Calculated properties

Calculations on an O vacancy (charge 0; 2.2 Å into the amorphous SiO2 from the SiO2/HfO2 interface nearest the channel's upper face; nearest its centre are Si at 1.3 Å, Hf at 1.9 Å and O at 2.6 Å) in a stack of HfO2/SiO2 on Si(110) with PBEsol on HSE06 geometries (remark: atoms' shifts narrowly missed their lab check; one small model of the interface) yield a defect-induced initial-state Si 2p core-level shift for one atom 1.3 Å from the defect center of -0.57 eV, a defect-induced initial-state Hf 4f core-level shift for one atom 1.9 Å from the defect center of 0.60 eV, a defect-induced ΔE_B(O 1s) (initial state, averaged over 3 atoms 2.6 Å from the defect center) of -0.35 eV, a defect-induced ΔE_B(O 1s) (initial state, averaged over 2 atoms 3.0 Å from the defect center) of 0.11 eV, a defect-induced initial-state O 1s core-level shift for one atom 3.1 Å from the defect center of 0.09 eV and a defect-induced initial-state O 1s core-level shift for one atom 3.3 Å from the defect center of 0.08 eV. Calculations on an O vacancy with added H (charge -1; 2.1 Å into the amorphous Si4O5N2 from the interface; nearest its centre are Si at 0.6 Å, O at 1.5 Å and O at 1.5 Å) in a stack of Si4O5N2 on Si(001) with PBEsol on HSE06 geometries (remark: atoms' shifts narrowly missed their lab check; one small model of the interface) yield a defect-induced initial-state Si 2p core-level shift for one atom 0.6 Å from the defect center of -0.72 eV, a defect-induced O 1s BE shift without final-state effects (one atom 1.5 Å from the defect center, lower signed value of the 2 site types there) of -0.31 eV, a defect-induced ΔE_B(O 1s) (initial state, one atom 1.5 Å from the defect center, higher of 2 distinct values there) of -0.25 eV, a defect-induced initial-state N 1s core-level shift for one atom 2.0 Å from the defect center of -0.39 eV, a defect-induced initial-state Si 2p core-level shift for one atom 3.0 Å from the defect center of -0.23 eV and a defect-induced initial-state Si 2p core-level shift for one atom 3.1 Å from the defect center of -0.28 eV. Calculations on an N dangling bond (backed by two Si) (charge -1; 4.4 Å into the amorphous Si3N4 from the interface; nearest its centre are N at 0.0 Å, Si at 1.6 Å and Si at 1.6 Å) in a stack of SiO2 on Si3N4 with PBEsol on HSE06 geometries (remark: atoms' shifts narrowly missed their lab check; one small model of the interface) yield a defect-induced initial-state Si 2p core-level shift for one atom 3.4 Å from the defect center of -0.61 eV. With PBEsol on HSE06 geometries, we obtain for an O vacancy (charge +2; 2.7 Å into the amorphous SiO2 from the interface at the Si face (0001) of 4H-SiC; nearest its centre are Si at 1.3 Å, Si at 1.4 Å and O at 2.3 Å) in a stack of SiO2 on 4H-SiC(0001) and (000-1) (remark: atoms' shifts narrowly missed their lab check; one small model of the interface) a defect-induced initial-state Si 2p core-level shift for one atom 1.3 Å from the defect center of 0.29 eV, a defect-induced initial-state Si 2p core-level shift for one atom 1.4 Å from the defect center of 0.23 eV, a defect-induced initial-state O 1s binding-energy shift for one atom 2.3 Å from the defect center (3rd highest value among 3 site types at that distance) of 0.46 eV, an initial-state O 1s core-level shift (CLS) in binding energy due to the defect for a single atom at 2.3 Å from its centre (2nd highest in value of 3 inequivalent sites there) of 0.52 eV, a defect-induced initial-state O 1s binding-energy shift for one atom 2.3 Å from the defect center (highest value among 3 site types at that distance) of 0.65 eV and a defect-induced ΔE_B(O 1s) (initial state, averaged over 2 atoms 2.5 Å from the defect center) of 0.36 eV.